First-principles data

At the DFT-r2SCAN level, dipotassium tungstate in #227 shows a density ρ of 4.41 g cm⁻³, an energy relative to competing phases of 30 meV/atom and a cohesion energy of 5.33 eV atom⁻¹. Experiment gives K2WO4 (monoclinic, C2/m) a density of 4.208 g/cm³.

According to optB86b-vdW, copper antimony diselenide in #36 has a density ρ of 5.82 g cm⁻³ and an energy relative to competing phases of 32 meV/atom.

At the DFT-r2SCAN level, CuAuF5 in P-1 shows a density ρ of 6.17 g cm⁻³, an energy relative to competing phases of -2 meV/atom and a cohesion energy of 3.14 eV atom⁻¹.

According to r2SCAN+U, Fe2Sr2O5 in #139 has a density ρ of 5.04 g cm⁻³.

According to DFT-r2SCAN, In5RhDy in #123 has a density ρ of 8.75 g cm⁻³, an energy relative to competing phases of -24 meV/atom and a D(EF) of 0.33 per eV per atom.

According to DFT-r2SCAN, beryllium sulfate in #9 has a density ρ of 2.44 g cm⁻³, an energy relative to competing phases of 7 meV/atom and a cohesion energy of 4.99 eV atom⁻¹. Experimentally, BeSO4 (tetragonal, I-4) has a density of 2.443 g/cm³.

At the r2SCAN+rVV10 level, ThCl2F2 in Pnma shows a density ρ of 5.57 g cm⁻³, an energy relative to competing phases of -5 meV/atom and a cohesion energy of 5.67 eV atom⁻¹.

According to r2SCAN+rVV10, V2NaHS2 in #123 has a density ρ of 3.32 g cm⁻³ and a cohesion energy of 4.25 eV atom⁻¹.

At the DFT-r2SCAN level, CdAgO2 in #12 shows a density ρ of 8.05 g cm⁻³, an energy relative to competing phases of 6 meV/atom and a cohesion energy of 3.11 eV atom⁻¹.

At the DFT-r2SCAN level, Sn2Co21B6 in #225 shows a density ρ of 8.80 g cm⁻³, an energy relative to competing phases of 39 meV/atom, a cohesion energy of 5.01 eV atom⁻¹ and a D(EF) of 0.93 per eV per atom.

At the DFT-r2SCAN level, MgH2 in Fd-3m shows a density ρ of 1.14 g cm⁻³, an energy relative to competing phases of 74 meV/atom and a cohesion energy of 2.32 eV atom⁻¹. Experimentally, MgH2 (P42/mnm) has a density of 1.45 g/cm³ and a cohesive energy of 658.3 kJ/mol (298.15 K, atomisation enthalpy at 298 K).

At the r2SCAN+U+rVV10 level, Mn4AsBr5 in #5 shows a density ρ of 4.51 g cm⁻³ and an energy relative to competing phases of 59 meV/atom.

According to r2SCAN+U, CrLi2SiO4 in #112 has a density ρ of 3.32 g cm⁻³ and an energy relative to competing phases of 110 meV/atom.

At the r2SCAN+rVV10 level, tetragonal perovskite BTO shows a density ρ of 6.05 g cm⁻³, an energy relative to competing phases of -47 meV/atom and a cohesion energy of 6.63 eV atom⁻¹. In experiments on BaTiO3 (P4mm), the density is 6.02 g/cm³ (tetragonal, calculated from crystal structure).

At the DFT-r2SCAN level, BeZr3Sc3P2 in #189 shows a density ρ of 4.68 g cm⁻³, a cohesion energy of 5.16 eV atom⁻¹ and a D(EF) of 0.93 per eV per atom.

At the DFT-r2SCAN level, Pt4Lu4Li3Si4 in #215 shows a density ρ of 10.61 g cm⁻³, an energy relative to competing phases of 94 meV/atom, a cohesion energy of 5.16 eV atom⁻¹ and a D(EF) of 0.27 per eV per atom.

According to DFT-r2SCAN, La2MnMoO6 in P21/c has a density ρ of 6.66 g cm⁻³, an energy relative to competing phases of 42 meV/atom and a cohesion energy of 6.28 eV atom⁻¹.

According to DFT-r2SCAN, Cs2HgSe2O6 in #166 has a density ρ of 5.67 g cm⁻³, an energy relative to competing phases of 23 meV/atom and a cohesion energy of 3.38 eV atom⁻¹.

According to DFT-r2SCAN, Zn17Nd2 in #166 has a density ρ of 7.70 g cm⁻³, an energy relative to competing phases of -7 meV/atom and a D(EF) of 0.20 per eV per atom.

According to r2SCAN+U, iron(III) fluoride in #38 has a density ρ of 3.28 g cm⁻³ and an energy relative to competing phases of 50 meV/atom. In the lab, FeF3 (hexagonal) shows a density of 3.52 g/cm³.

According to r2SCAN+U, CoNiF6 in #14 has a density ρ of 4.29 g cm⁻³ and an energy relative to competing phases of 18 meV/atom.

At the DFT-r2SCAN level, anti-Ruddlesden–Popper Ca4As2O in I4/mmm shows a density ρ of 3.42 g cm⁻³, an energy relative to competing phases of -51 meV/atom and a cohesion energy of 4.37 eV atom⁻¹.

At the r2SCAN+U level, FeHPO3 in Pnma shows a density ρ of 3.80 g cm⁻³ and an energy relative to competing phases of 15 meV/atom.

At the r2SCAN+U level, FeMnLi2O4 in #113 shows a density ρ of 4.29 g cm⁻³.

At the r2SCAN+D4 level, C3S2Cl4 in Cmcm shows a density ρ of 1.98 g cm⁻³ and an energy relative to competing phases of 140 meV/atom.

At the DFT-r2SCAN level, Ti7Ru9Sn4 in I-4 shows a density ρ of 9.30 g cm⁻³, an energy relative to competing phases of 56 meV/atom, a cohesion energy of 5.75 eV atom⁻¹ and a D(EF) of 0.24 per eV per atom.

According to DFT-r2SCAN, IrThLu in #62 has a density ρ of 13.18 g cm⁻³, an energy relative to competing phases of 85 meV/atom, a cohesion energy of 6.52 eV atom⁻¹ and a D(EF) of 0.87 per eV per atom.

According to DFT-r2SCAN, TaNF in #59 has a density ρ of 9.05 g cm⁻³, a cohesion energy of 6.55 eV atom⁻¹ and a D(EF) of 0.317 per eV per atom.

At the DFT-r2SCAN level, vanadyl hydroxide in #15 shows a density ρ of 3.30 g cm⁻³, an energy relative to competing phases of 7 meV/atom and a cohesion energy of 4.81 eV atom⁻¹. In the lab, VO(OH)2 (C2/c) shows a density of 3.24 g/cm³ (duttonite, calculated from X-ray cell).

At the r2SCAN+U+rVV10 level, titanium dichloride in #227 shows a density ρ of 2.84 g cm⁻³ and an energy relative to competing phases of 15 meV/atom. Measurements on TiCl2 (P-3m1) find a density of 3.13 g/cm³ (298 K, printed as relative density).

According to DFT-r2SCAN, Ce2BiN2 in I4/mmm has a density ρ of 7.93 g cm⁻³, an energy relative to competing phases of -121 meV/atom, a cohesion energy of 5.44 eV atom⁻¹ and a D(EF) of 0.23 per eV per atom.

According to DFT-r2SCAN, Ga3Pd7 in #12 has a density ρ of 10.82 g cm⁻³, an energy relative to competing phases of 1 meV/atom, a cohesion energy of 4.31 eV atom⁻¹ and a D(EF) of 0.28 per eV per atom.